LaRhI (lanthanum rhodium iodide) (P-3m1) by r2SCAN+rVV10 => formation energy from the elements -1.21 eV/atom
rock salt SnTe (Fm-3m), no spin by r2SCAN+rVV10 => formation energy from the elements -0.28 eV/atom [observed: SnTe (Fm-3m): formation enthalpy -14.5 kcal/mol, or -0.314 eV/atom (298 K)]
Ag3Zn4F12 (silver zinc fluoride) (Im-3) by r2SCAN+rVV10 => formation energy from the elements -2.09 eV/atom
intermetallic MnNi3Ga (C2/m) by r2SCAN meta-GGA => formation energy from the elements -0.31 eV/atom
intermetallic Mg2ZrTl (P4/mmm) by r2SCAN meta-GGA => formation energy from the elements -0.15 eV/atom
LaPt3As (lanthanum platinum arsenide) (P4/nmm) by r2SCAN+rVV10 => formation energy from the elements -0.98 eV/atom
intermetallic Y4Zn3In (Im-3m) by r2SCAN meta-GGA => formation energy from the elements -0.43 eV/atom
LiGaS2 (lithium gallium sulfide) (I-42d) by r2SCAN+rVV10 => formation energy from the elements -1.19 eV/atom
Y6AgS4 (yttrium silver sulfide) (Cmcm) by r2SCAN meta-GGA => formation energy from the elements -1.74 eV/atom
BaAl2O4 (barium aluminum oxide) (P2_12_12_1) by r2SCAN meta-GGA => formation energy from the elements -3.33 eV/atom [observed: BaAl2O4 (P63): formation enthalpy -557.88 kcal/mol (298 K)]
In36TcTe18Se17 (P3m1) by r2SCAN meta-GGA => formation energy from the elements -0.50 eV/atom
La2HgSb4 (lanthanum mercury antimonide) (P-4m2) by r2SCAN+rVV10 => formation energy from the elements -0.89 eV/atom